First-principles data

AMSET without the carriers' screening of phonons (r²SCAN's bands fitted to HSE06's, with spin-orbit coupling) run on Ga4SnO8 (C2/m) finished: mobility of electrons at 900 K by AMSET = 17 cm²/(V s), peak power factor with electrons at 900 K by AMSET = 2.5 μW/(cm K²), Seebeck coefficient with 10¹⁹ electrons per cm³ at 900 K by AMSET = -263 μV/K, peak figure of merit with electrons at 900 K for an assumed lattice = 0.18, mobility of electrons at 900 K by AMSET along the second-best axis = 17 cm²/(V s), rate at which polar phonons scatter electrons in the pure crystal at 900 K = 338.1 per ps
AMSET without the carriers' screening of phonons (r²SCAN's bands fitted to HSE06's, with spin-orbit coupling) run on LaIn3S6 (P21/m) finished: mobility of electrons at 900 K by AMSET = 14 cm²/(V s), peak power factor with electrons at 900 K by AMSET = 3.0 μW/(cm K²), Seebeck coefficient with 10¹⁹ electrons per cm³ at 900 K by AMSET = -307 μV/K, peak figure of merit with electrons at 900 K for an assumed lattice = 0.24, mobility of electrons at 900 K by AMSET along the second-best axis = 16 cm²/(V s), rate at which polar phonons scatter electrons in the pure crystal at 900 K = 293.6 per ps
AMSET without the carriers' screening of phonons (r²SCAN's bands fitted to HSE06's, with spin-orbit coupling) run on Na6LaBi3 (R-3m), temperature: 900, bands: hse06, carriers: electrons, doping: 19 finished: mobility of electrons at 900 K by AMSET = 15 cm²/(V s), mobility of electrons at 900 K by AMSET along the second-best axis = 18 cm²/(V s), share of polar phonons in the pure crystal's scattering of electrons at 900 K = 96 %, rate at which polar phonons scatter electrons in the pure crystal at 900 K = 231.4 per ps, mobility with 10¹⁹ electrons per cm³ at 900 K by AMSET = 15 cm²/(V s), conductivity with 10¹⁹ electrons per cm³ at 900 K by AMSET = 46 S/cm
AMSET without the carriers' screening of phonons (r²SCAN's bands fitted to HSE06's, with spin-orbit coupling) run on Sc3InO6 (R3), temperature: 900, bands: hse06, carriers: electrons, doping: 19 finished: mobility of electrons at 900 K by AMSET = 6 cm²/(V s), mobility of electrons at 900 K by AMSET along the second-best axis = 6 cm²/(V s), share of polar phonons in the pure crystal's scattering of electrons at 900 K = 98 %, rate at which polar phonons scatter electrons in the pure crystal at 900 K = 389.8 per ps, mobility with 10¹⁹ electrons per cm³ at 900 K by AMSET = 6 cm²/(V s), conductivity with 10¹⁹ electrons per cm³ at 900 K by AMSET = 9 S/cm
AMSET without the carriers' screening of phonons (r²SCAN's bands fitted to HSE06's, with spin-orbit coupling) run on Tl3Sc3Te2Se4 (C2/m), temperature: 900, bands: hse06, carriers: electrons, doping: 19 finished: mobility of electrons at 900 K by AMSET = 3 cm²/(V s), mobility of electrons at 900 K by AMSET along the second-best axis = 3 cm²/(V s), share of polar phonons in the pure crystal's scattering of electrons at 900 K = 96 %, rate at which polar phonons scatter electrons in the pure crystal at 900 K = 488.2 per ps, mobility with 10¹⁹ electrons per cm³ at 900 K by AMSET = 3 cm²/(V s), conductivity with 10¹⁹ electrons per cm³ at 900 K by AMSET = 4 S/cm
AMSET, without screening, in r²SCAN with spin-orbit coupling run on V2O5 (P4/n), temperature: 900, carriers: electrons, doping: 19 finished: mobility of electrons at 900 K by AMSET = 3 cm²/(V s), Seebeck coefficient with 10¹⁹ electrons per cm³ at 900 K by AMSET = -499 μV/K, peak power factor with electrons at 900 K by AMSET = 5.2 μW/(cm K²)
AMSET without the carriers' screening of phonons (r²SCAN's bands fitted to HSE06's, without spin-orbit coupling) run on 2H-WTe2, temperature: 900, bands: hse06, carriers: electrons, doping: 19 finished: mobility of electrons at 900 K by AMSET = 144 cm²/(V s), mobility of electrons at 900 K by AMSET along the second-best axis = 161 cm²/(V s), share of polar phonons in the pure crystal's scattering of electrons at 900 K = 70 %, rate at which polar phonons scatter electrons in the pure crystal at 900 K = 15.2 per ps, mobility with 10¹⁹ electrons per cm³ at 900 K by AMSET = 89 cm²/(V s), conductivity with 10¹⁹ electrons per cm³ at 900 K by AMSET = 142 S/cm
AMSET without the carriers' screening of phonons (r²SCAN's bands fitted to HSE06's, with spin-orbit coupling) run on Hf4Zr6Rh9AuSn2Bi8 (P-4), temperature: 900, bands: hse06, carriers: electrons, doping: 19 finished: mobility of electrons at 900 K by AMSET = 9 cm²/(V s), mobility of electrons at 900 K by AMSET along the second-best axis = 9 cm²/(V s), share of polar phonons in the pure crystal's scattering of electrons at 900 K = 95 %, rate at which polar phonons scatter electrons in the pure crystal at 900 K = 100.2 per ps, mobility with 10¹⁹ electrons per cm³ at 900 K by AMSET = 8 cm²/(V s), conductivity with 10¹⁹ electrons per cm³ at 900 K by AMSET = 13 S/cm